DFT results

Cl10Ni3Pd2 (C2/m, no. 12) / r2SCAN+U / magnetic moment 0.0 Bohr magnetons per atom
CrO7ScV (R3, no. 146) / r2SCAN+U / density ρ 2.39 g/cm^3 / formation energy with respect to competing phases 2 meV atom⁻¹
AsF8La (C2/c, no. 15) / DFT-r2SCAN / formation energy with respect to competing phases 11 meV atom⁻¹
AsCsP2Zn4 (P4/mmm, no. 123) / DFT-HSE06 / calculated smallest direct gap 0.87 eV / density ρ 4.89 g/cm^3 / formation energy with respect to competing phases 10 meV atom⁻¹
PbCu(OH)4 (Pc) / r2SCAN+rVV10 (remark: the magnetic order is undecided) / largest atom-resolved magnetic moment 0.66 μB / spontaneous magnetization 0.11 T / ferromagnetic stabilization energy relative to the lowest competing magnetic order 0.0 meV per magnetic atom
Cr2VO6 (P21) / r2SCAN+U / largest atom-resolved magnetic moment 2.12 μB / spontaneous magnetization 0.67 T / absolute spin polarisation at the Fermi level 100 % / ferromagnetic stabilization energy relative to the lowest competing magnetic order 14 meV per magnetic atom
AlF6Sn (R-3, no. 148) / DFT-r2SCAN / volume per atom 13 Å³/atom
KCuThS3 (Cmcm) / DFT-r2SCAN / energy change ΔE on losing sulfur as a solid 1.45 eV per S atom / weight loss as sulfur in the first decomposition step 3.7 %
RbAg2BaTe4 (I4mm) / DFT-r2SCAN / volume per atom 33 Å³/atom
Hf2LuNaO6 (Pmn2_1, no. 31) / G0W0 with spin-orbit coupling / calculated electronic band gap 7.0 eV
BaCaO6Tc2 (P-62c, no. 190) / DFT-r2SCAN / volume per atom 13 Å³/atom
In4IrSr (Pmma, no. 51) / DFT-r2SCAN / magnetic moment 0.0 Bohr magnetons per atom